Simulation summary

compound	system	theory	shortest Zn-Mo distance [Å]	Bader charge of the Zn solute [e]	expansion normal to the boundary, relative to the clean one [Å]
Zn at the Σ3(110) twist GB in bcc Mo	Mo-site substitution, solute areal density 1.19 nm⁻²	r²SCAN	2.69	-0.20	-0.02